DFT results

PBEsol run on ZrNi, (010)-oriented slab, roughly 10 Å in thickness, outermost Zr sites occupied by Hf finished: DOS within ~0.2 eV of E_F = 0.914 states/eV per atom
WC run on Ti2SiGe [C2/m], (1 0 0)-oriented surface, d_slab = 8.7 Å finished: work function φ = 3.74 eV